Computed values

compound & system & functional & shortest O–S separation, defect charge +4 [Å] & shortest O–S separation, defect charge 0 [Å] & shortest O–Sb separation, defect charge -2 [Å] \\
\hline
stibnite antimony sulfide & interstitial O & r2SCAN+rVV10 & 1.51 & 1.62 & 2.10 \\